Computed values

DFT (r2SCAN) predicts that BeCdGe2P4 (I-4) (at T = 300 K) has a wavenumber below which modes carry 50% of the heat in a polycrystal with 100 nm grains of 70 cm⁻¹ and a wavenumber below which modes carry 90% of the heat in a polycrystal with 100 nm grains of 156 cm⁻¹.

r2SCAN+U predicts that BaCo2(PO4)2 (R-3) (at 300 K) has a wavenumber below which modes carry 50% of the heat in a polycrystal with 100 nm grains of 88 cm⁻¹ and a wavenumber below which modes carry 90% of the heat in a polycrystal with 100 nm grains of 245 cm⁻¹.

r2SCAN+U gives SnVO(PO4) (P-1) (at 300 K) a wavenumber below which modes carry 50% of the heat in a polycrystal with 100 nm grains of 89 cm⁻¹ and a wavenumber below which modes carry 90% of the heat in a polycrystal with 100 nm grains of 409 cm⁻¹.

DFT (r2SCAN) predicts that BiNaO6Sr3 (R-3c) (at T = 300 K) has a wavenumber below which modes carry 50% of the heat in a polycrystal with 100 nm grains of 64 cm⁻¹ and a wavenumber below which modes carry 90% of the heat in a polycrystal with 100 nm grains of 165 cm⁻¹.

DFT (r2SCAN) predicts that As4Cu2Mg2Sr3 (P-3m1) (at T = 600 K) has a wavenumber below which modes carry 50% of the heat in a polycrystal with 100 nm grains of 69 cm⁻¹ and a wavenumber below which modes carry 90% of the heat in a polycrystal with 100 nm grains of 136 cm⁻¹.

r2SCAN+rVV10 gives AsCa (P-62m) (at T = 600 K) a wavenumber below which modes carry 50% of the heat in a polycrystal with 100 nm grains of 72 cm⁻¹ and a wavenumber below which modes carry 90% of the heat in a polycrystal with 100 nm grains of 162 cm⁻¹.

r2SCAN+U gives Fe3H6O14PPbS (R3m) (at T = 300 K) a wavenumber below which modes carry 50% of the heat in a polycrystal with 100 nm grains of 82 cm⁻¹ and a wavenumber below which modes carry 90% of the heat in a polycrystal with 100 nm grains of 281 cm⁻¹.

r2SCAN+U predicts that SrV3O7 (Pnma) (at 600 K) has a wavenumber below which modes carry 50% of the heat in a polycrystal with 100 nm grains of 90 cm⁻¹ and a wavenumber below which modes carry 90% of the heat in a polycrystal with 100 nm grains of 571 cm⁻¹.